formula, symmetry, method, fraction of electron scattering due to polar phonons in the pure crystal at 900 K [%], "ratio of the maximum n-type power factor along the best axis to the worst-axis power factor at the same carrier concentration (AMSET, 900 K)", "peak n-type thermoelectric power factor S²σ at 900 K along the most favorable axis, from AMSET [μW/(cm K²)]", AMSET n-type conductivity at 900 K for n = 10¹⁹ cm⁻³ [S/cm], electron drift mobility μ computed using AMSET at a carrier density of 10¹⁹ cm⁻³ and 900 K [cm²/Vs]
pseudowollastonite-type SrGeO3, C2/c, "AMSET without the carriers' screening of phonons (r2SCAN's bands fitted to HSE06's, with spin-orbit coupling)", 100, 1.1, 1.9, 8, 5
Rb2W2O7, P21/c, "AMSET without the carriers' screening of phonons (r2SCAN's bands fitted to HSE06's, with spin-orbit coupling)", 95, 1000, 8.1, 1, 1
rhombohedral KPt2Se3, R-3m, "AMSET without the carriers' screening of phonons (r2SCAN's bands fitted to HSE06's, with spin-orbit coupling)", 92, 2.0, 23.1, 43, 27
rhombohedral ordered MgSe0.75S0.25, R3m, "AMSET without the carriers' screening of phonons (r2SCAN's bands fitted to HSE06's, with spin-orbit coupling)", 96, 1.0, 3.8, 43, 27
monoclinic Cu2GaAlSe2S2, C2, "AMSET without the carriers' screening of phonons (r2SCAN's bands fitted to HSE06's, with spin-orbit coupling)", 92, 1.1, 7.8, 111, 69
spinel Mg2GeO4, -, "AMSET without the carriers' screening of phonons (r2SCAN's bands fitted to HSE06's, with spin-orbit coupling)", 99, 1.0, 2.4, 19, 12
orthorhombic CaV2O6, Pbcn, "AMSET without the carriers' screening of phonons (r2SCAN's bands fitted to HSE06's, with spin-orbit coupling)", 98, 14.5, 3.5, 0.00, 0.0